First-principles data

Y2IrAgC [P4/mmm], 193Ir Mössbauer spectrum by r2SCAN → QS(Ir) -9.78 mm/s, principal EFG component Vzz at the Ir site -63.4 ×10²¹ V/m², Ir quadrupolar asymmetry parameter ηQ 0.00
Pd₅Au₂Sn [I4/mmm], gold-197 Mössbauer spectra by r2SCAN → QS(Au) 0.28 mm/s, principal EFG component Vzz at the Au site 2.65 ×10²¹ V/m², Au quadrupolar asymmetry parameter ηQ 0.00